DFT results

Pd2Al in Pnma
functional: DFT (r2SCAN)
solar-weighted absorptance of a planar surface: 35 %
plasmonic quality factor −ε1/ε2 at 633 nm: 0.56
optical reflectivity at a wavelength of 633 nm: 64 %
luminous transmittance in daylight (10 nm film): 30 %

Cd1 Mg2 Zn3 in P63/mmc
functional: DFT (r2SCAN)
solar-weighted absorptance of a planar surface: 22 %
plasmonic quality factor −ε1/ε2 at 300 nm: 2.84
optical reflectivity at a wavelength of 300 nm: 82 %
luminous transmittance in daylight (10 nm film): 11 %
polarised reflectance contrast ΔR at 300 nm: 2 points